{"compound": "NOF3", "space_group": "P63mc", "method": "r²SCAN+rVV10", "incompressibility [GPa]": 7}
{"compound": "copper(II) titanate (CuTiO3)", "space_group": "No. 2", "method": "r²SCAN+U", "incompressibility [GPa]": 144}